Computed values

We ran HSE06 on r2SCAN+rVV10 geometries on a Pca2_1 Hf$_{0.5}$Zr$_{0.5}$O$_{2}$ (100) slab in vacuum (6 cation layers) (polar axis along c, alternating Hf and Zr planes, 1 HCl adsorbed per 26 Å² surface cell on each side) (remark: not checked against measurements) and found that its E$_{surf}$ (mean of both faces, relative to the crystal and free HCl at 0 K) is 0.59 J m⁻², its E − E$_{ref}$ (ref.: bulk monoclinic P21/c with isolated HCl at 0 K) is 224.4 meV per cation, its E(parent bulk) − E(monoclinic P21/c bulk) is 66.5 meV per cation and its integral adsorption energy per HCl, starting from the uncovered film (negative for exothermic uptake) is -1.359 eV. We ran LDA on r2SCAN+rVV10 geometries on an isolated slab of 6 cation layers cut parallel to the (-201) plane of β-Ga$_{2}$O$_{3}$ (space group C2/m) (indexed on a 12.2 × 3.0 × 5.8 Å cell, 2×1 cell, with 2 × (O replaced by NH) on each face per 45 Å² cell) (remark: not checked against measurements) and found that its E$_{surf}$ (mean of both faces, relative to the crystal and free NH3 and H2O at 0 K) is 1.29 J m⁻², its energy relative to the bulk β (C2/m) phase and free NH3 and H2O at 0 K is 300.3 meV per cation and its total-energy change per substitution of NH for O on the bare film, with uptake of NH$_{3}$ and release of H$_{2}$O (negative when energetically favoured) is 0.297 eV. When a freestanding HfO$_{2}$ membrane with (211) faces and 5 cation layers, derived from the antipolar orthorhombic Pbca polymorph (indexing cell 10.0 × 5.2 × 5.0 Å, biaxial strain: -1.5%, adsorbates: none) is calculated with LDA on r2SCAN+rVV10 geometries (remark: not checked against measurements), the E$_{surf}$ (mean of both faces, relative to the equally strained crystal) is 1.48 J m⁻², the E$_{rel}$ (ref. bulk m-phase, P21/c, at zero strain) is 430.0 meV per cation, the total energy of the uncleaved crystal at matching strain relative to that of undeformed monoclinic bulk (space group P21/c) is 29.9 meV per cation and the vacuum-level difference ΔE$_{vac}$ between the two sides (absolute value) is 0.00 eV. When the (111) surface of NiSi (space group Pnma) (outer planes as cut: Si/Si/Ni/Si at depths of 0.0/0.1/0.2/0.4 Å, axes: 5.2 × 3.4 × 5.6 Å) is calculated with RPBE//rev-vdW-DF2 (remark: not checked against measurements), the E$_{surf}$ (at mid-range chemical potentials) is 1.68 J m⁻². We ran r2SCAN+rVV10 on an unsupported 10-cation-layer ZrO$_{2}$ (112) slab cleaved from the tetragonal P42/nmc phase (3.6 x 3.6 x 5.2 Å reference cell for hkl, uncovered surfaces) (remark: not checked against measurements) and found that its E$_{surf}$ (mean of both faces) is 1.91 J m⁻², its total energy relative to the bulk m-phase (P21/c) is 501.2 meV per cation, its E(parent bulk) − E(monoclinic P21/c bulk) is 60.9 meV per cation and its vacuum-level difference ΔE$_{vac}$ between the two sides (absolute value) is 0.00 eV. When a (101)-oriented surface of tetragonal WSi$_{2}$ (space group I4/mmm) (outer planes as cut: Si/W/Si/Si at depths of 0.0/1.0/2.0/3.0 Å, axes: 3.2 × 3.2 × 7.9 Å) is calculated with RPBE//rev-vdW-DF2 (remark: not checked against measurements), the E$_{surf}$ is 1.95 J m⁻². When the 7-cation-layer unsupported (100) slab of anatase TiO$_{2}$ (space group I41/amd) (clean surface) is calculated with LDA on r2SCAN+rVV10 geometries (remark: not checked against measurements), the E$_{surf}$ (mean of both faces) is 0.95 J m⁻² and the vacuum-level difference ΔE$_{vac}$ between the two sides (absolute value) is 0.00 eV. When the (100) surface of RhAl (space group Pm-3m) (outer planes as cut: Rh/Al/Rh/Al at depths of 0.0/1.5/3.0/4.5 Å) is calculated with RPBE//rev-vdW-DF2 (remark: not checked against measurements), the E$_{surf}$ (at mid-range chemical potentials) is 2.54 J m⁻². When a free-standing (10-10) film of 4 cation layers cut from hexagonal (P-3m1) La2O3 (3.9 x 3.9 x 6.1 Å reference cell for hkl, uncovered surfaces) is calculated with one-shot HSE06 on r2SCAN+rVV10 orbitals and geometries (remark: not checked against measurements; it may have no barrier to the lower form; only metastable), the E$_{surf}$ (mean of both faces) is 1.33 J m⁻² and the energy relative to the bulk hexagonal (P-3m1) phase is 494.6 meV per cation. We ran PBEsol on r2SCAN+rVV10 geometries on a (100)-cut slab of θ-Al$_{2}$O$_{3}$ (C2/m) with 6 cationic layers and vacuum on both sides (indexing cell 11.8 × 2.9 × 5.6 Å, biaxial strain: +2%, adsorbates: none) (remark: not checked against measurements) and found that its E$_{surf}$ (mean of both faces, relative to the equally strained crystal) is 0.81 J m⁻², its energy relative to the bulk α (corundum, R-3c) phase without strain is 246.1 meV per cation, its energy of the equally strained crystal that it was cut from relative to the bulk α (corundum, R-3c) phase without strain is 102.4 meV per cation and its vacuum-level difference ΔE$_{vac}$ between the two sides (absolute value) is 0.00 eV. When a freestanding (110)-oriented film of SnO$_{2}$ in the α-PbO$_{2}$ structure (Pbcn, 5 cation layers thick) (4.7 x 5.7 x 5.2 Å reference cell for hkl, uncovered surfaces) is calculated with PBEsol on r2SCAN+rVV10 geometries (remark: not checked against measurements), the E$_{surf}$ (mean of both faces) is 1.35 J m⁻², the energy with the rutile-structured bulk (P42/mnm) taken as zero is 369.6 meV per cation, the E$_{rel}$ of the parent bulk (ref. bulk rutile, P42/mnm) is 42.4 meV per cation and the vacuum-level difference ΔE$_{vac}$ between the two sides (absolute value) is 0.00 eV. We ran rev-vdW-DF2 on a (201)-oriented surface of cubic AlPd (space group P2$_{1}$3) (outer planes as cut: Al/Pd/Pd/Pd at depths of 0.0/0.2/0.4/0.8 Å) (remark: not checked against measurements) and found that its E$_{surf}$ (at mid-range chemical potentials) is 2.06 J m⁻², its E$_{surf}$ (Al-poor limit) is 1.92 J m⁻² and its E$_{surf}$ (Al-rich limit) is 2.19 J m⁻². We ran rev-vdW-DF2 on a (111)-oriented surface of orthorhombic HfSi (space group Pnma) (outer planes as cut: Hf/Si/Si/Hf at depths of 0.0/0.7/1.0/1.7 Å, axes: 6.9 × 3.8 × 5.2 Å) (remark: not checked against measurements) and found that its E$_{surf}$ is 2.39 J m⁻². We ran optB88-vdW//rev-vdW-DF2 on a (101)-oriented surface of tetragonal Pt$_{2}$Si (space group I4/mmm) (outer planes as cut: Pt/Pt/Si/Pt at depths of 0.0/1.7/2.5/3.3 Å, axes: 4.0 × 4.0 × 6.0 Å) (remark: not checked against measurements) and found that its E$_{surf}$ (at mid-range chemical potentials) is 2.50 J m⁻². When a (103)-oriented surface of tetragonal Al$_{3}$Zr (space group I4/mmm) (outer planes as cut: Al/Zr/Al/Zr at depths of 0.0/0.4/0.8/1.3 Å, axes: 4.0 × 4.0 × 17.3 Å) is calculated with r2SCAN+rVV10//rev-vdW-DF2 (remark: not checked against measurements), the E$_{surf}$ (at mid-range chemical potentials) is 2.40 J m⁻². When a (201)-oriented surface of orthorhombic RhSi (space group Pnma) (outer planes as cut: RhSi/Rh/Si/Si at depths of 0.0/0.3/0.6/1.0 Å, axes: 5.6 × 3.1 × 6.4 Å) is calculated with optB88-vdW//rev-vdW-DF2 (remark: not checked against measurements), the E$_{surf}$ is 2.31 J m⁻². We ran r2SCAN on r2SCAN+rVV10 geometries on a free-standing rock-salt (Fm-3m) MgO(100) slab with 9 cation layers (clean surface) (remark: not checked against measurements) and found that its E$_{surf}$ (mean of both faces) is 1.10 J m⁻², its energy relative to the bulk rock salt (Fm-3m) phase is 133.3 meV per cation and its vacuum-level difference ΔE$_{vac}$ between the two sides (absolute value) is 0.00 eV. When a (213)-oriented surface of tetragonal Al$_{3}$V (space group I4/mmm) (outer planes as cut: V/Al/Al/Al at depths of 0.0/0.4/0.7/1.1 Å, axes: 3.8 × 3.8 × 8.3 Å) is calculated with r2SCAN+rVV10//rev-vdW-DF2 (remark: not checked against measurements), the E$_{surf}$ (at mid-range chemical potentials) is 2.35 J m⁻². We ran PBEsol on r2SCAN+rVV10 geometries on a freestanding (100)-oriented cubic fluorite CeO$_{2}$ (Fm-3m) film 7 cation layers thick (clean surface) (remark: not checked against measurements) and found that its E$_{surf}$ (mean of both faces) is 1.64 J m⁻², its energy relative to the bulk cubic (fluorite, Fm-3m) phase is 431.2 meV per cation and its vacuum-level difference ΔE$_{vac}$ between the two sides (absolute value) is 0.00 eV. We ran r2SCAN+rVV10//rev-vdW-DF2 on a (101)-oriented surface of orthorhombic Rh$_{2}$Si (space group Pnma) (outer planes as cut: Rh/Si/Rh/Rh at depths of 0.0/0.2/0.6/1.4 Å, axes: 5.5 × 3.9 × 7.4 Å) (remark: not checked against measurements) and found that its E$_{surf}$ is 2.71 J m⁻².